{"formula": "Ag3PdF7", "sg": "Cm", "xc": "r²SCAN", "mean on site force constant (Ag) [N/m]": 70, "mean on site force constant (Pd) [N/m]": 686, "mean on site force constant (F) [N/m]": 107}
{"formula": "Mg3Al2N4", "sg": "C2/c", "case": "valence-band holes", "xc": "HSE06+SOC", "Seebeck coefficient at 900 K (doping 1e+18 per cm³) [μV/K]": 784, "Seebeck coefficient at 900 K (doping 1e+19 per cm³) [μV/K]": 585, "Seebeck coefficient at 900 K (doping 1e+20 per cm³) [μV/K]": 388, "Seebeck coefficient at 900 K (doping 1e+21 per cm³) [μV/K]": 196}
{"formula": "MgAl6O10", "sg": "Cm", "experimental value": "MgAl6O10 (spinel, Fd-3m): refractive index 1.7266 (at 589 nm, synthetic, MgO.3Al2O3)", "xc": "r²SCAN", "refractive indices for light polarised (at θ = 34° from z and φ = 0° from x)": 1.717, "refractive indices for light polarised (at θ = 56° from z and φ = 180° from x)": 1.719, "refractive indices for light polarised (along b)": 1.720}
{"formula": "K3Au3As2", "sg": "R-3m", "xc": "r2SCAN+rVV10", "mean phonon frequency (K) [cm-1]": 105, "mean phonon frequency (Au) [cm-1]": 72, "mean phonon frequency (As) [cm-1]": 156}
{"formula": "GeSe2", "sg": "Fdd2", "case": "electron transport", "xc": "r2SCAN+SOC", "Seebeck coefficient at 900 K (doping 1e+18 per cm³) [μV/K]": -687, "Seebeck coefficient at 900 K (doping 1e+19 per cm³) [μV/K]": -489, "Seebeck coefficient at 900 K (doping 1e+20 per cm³) [μV/K]": -290, "Seebeck coefficient at 900 K (doping 1e+21 per cm³) [μV/K]": -102}
{"formula": "Mn2AlCr3S8", "sg": "R-3m", "xc": "HSE06", "electronic permittivity": 6.89, "refractive index": 2.62, "birefringence": 0.079, "reflectance below the gap": 0.201, "electronic polarisability [Å³ per formula unit]": 40.9}
{"formula": "Ba2ZnHfS5", "sg": "Cmc21", "xc": "HSE06+SOC", "undoped Seebeck coefficient (a, 900 K) [μV/K]": -902, "undoped Seebeck coefficient (b, 900 K) [μV/K]": 462, "undoped Seebeck coefficient (c, 900 K) [μV/K]": -572}
{"formula": "CaAg2O4", "sg": "I41/a", "case": "electron transport", "xc": "r2SCAN+SOC", "remark": "The undoped crystal's own electrons and holes change the coefficient by 10 μV/K or more up to 10¹⁸ per cm³ at 900 K, and the second set's often at heavier doping and lower temperature too. Those values hang on the gap, and on giving electrons and holes the same relaxation time. r2SCAN usually makes a gap too narrow. HSE06 gives these bands a gap of 2.48 eV", "Seebeck coefficient at 600 K (doping 1e+18 per cm³) [μV/K]": -674, "Seebeck coefficient at 600 K (doping 1e+19 per cm³) [μV/K]": -476, "Seebeck coefficient at 600 K (doping 1e+20 per cm³) [μV/K]": -280, "Seebeck coefficient at 600 K (doping 1e+21 per cm³) [μV/K]": -106}
{"formula": "brookite TiO2", "sg": "Pbca", "xc": "r²SCAN", "specific heat at 300 K [J/(g K)]": 0.702}
{"formula": "Ca2SeS", "sg": "P4/mmm", "case": "at 300 K", "xc": "r²SCAN", "lattice thermal conductivity [W/(m K)]": 13, "isotopically pure lattice thermal conductivity [W/(m K)]": 13, "lattice thermal conductivity in 100 nm grains [W/(m K)]": 7.5, "lattice thermal diffusivity [mm²/s]": 7.9, "isochoric heat capacity [MJ/(m³ K)]": 1.58, "heat capacity weighted anharmonic linewidth percent of frequency": 0.98}
{"formula": "In3AlSb4", "sg": "I-42m", "xc": "r2SCAN+rVV10 and r2SCAN", "largest shear thickness coupling k2 [%]": 0.2, "largest clamped film e31f [C/m²]": 0.11, "largest harvesting figure [GPa]": 0.1}
{"formula": "AgAuF4", "sg": "I4/mcm", "case": "valence-band holes", "xc": "r2SCAN+SOC", "remark": "The undoped crystal's own electrons and holes change the coefficient by 10 μV/K or more up to 10¹⁹ per cm³ at 900 K, and the second set's often at heavier doping and lower temperature too. Those values hang on the gap, and on giving electrons and holes the same relaxation time. r2SCAN usually makes a gap too narrow. HSE06 gives these bands a gap of 2.66 eV; The holes are so heavy that they may hop rather than move in bands, which the calculation assumes", "Seebeck coefficient at 300 K (doping 1e+18 per cm³) [μV/K]": 752, "Seebeck coefficient at 300 K (doping 1e+19 per cm³) [μV/K]": 553, "Seebeck coefficient at 300 K (doping 1e+20 per cm³) [μV/K]": 356, "Seebeck coefficient at 300 K (doping 1e+21 per cm³) [μV/K]": 170}
{"formula": "La2FeGaO6", "sg": "P21/c", "xc": "r2SCAN+U", "rms displacement at 298 K (Ga, a) [Å]": 0.059, "rms displacement at 298 K (Ga, b) [Å]": 0.059, "rms displacement at 298 K (Ga, c) [Å]": 0.058, "rms displacement at 298 K (O, a) [Å]": 0.080, "rms displacement at 298 K (O, b) [Å]": 0.085, "rms displacement at 298 K (O, c) [Å]": 0.081}
{"formula": "NaBrO3", "sg": "P213", "xc": "r²SCAN", "largest longitudinal e [C/m²]": 0.04, "largest longitudinal d [pC/N]": 1.1, "largest shear d [pC/N]": 1.8, "size of hydrostatic d [pC/N]": 0.0, "largest longitudinal g [mV m/N]": 20.7, "largest thickness coupling k2 [%]": 0.0}
{"formula": "Ca2AgRuO6", "sg": "R3", "case": "at 600 K", "xc": "r²SCAN", "lattice thermal conductivity [W/(m K)]": 2.0, "isotopically pure lattice thermal conductivity [W/(m K)]": 2.0, "lattice thermal conductivity in 100 nm grains [W/(m K)]": 1.8, "lattice thermal diffusivity [mm²/s]": 0.64, "isochoric heat capacity [MJ/(m³ K)]": 3.12, "heat capacity weighted anharmonic linewidth percent of frequency": 7.1}
{"formula": "AgInP2Se6", "sg": "P-31c", "case": "valence-band holes", "xc": "r2SCAN+SOC", "remark": "The undoped crystal's own electrons and holes change the coefficient by 10 μV/K or more up to 10¹⁹ per cm³ at 900 K, and the second set's often at heavier doping and lower temperature too. Those values hang on the gap, and on giving electrons and holes the same relaxation time. r2SCAN usually makes a gap too narrow. HSE06 gives these bands a gap of 1.42 eV", "Seebeck coefficient at 300 K (doping 1e+18 per cm³) [μV/K]": 640, "Seebeck coefficient at 300 K (doping 1e+19 per cm³) [μV/K]": 442, "Seebeck coefficient at 300 K (doping 1e+20 per cm³) [μV/K]": 252, "Seebeck coefficient at 300 K (doping 1e+21 per cm³) [μV/K]": 100}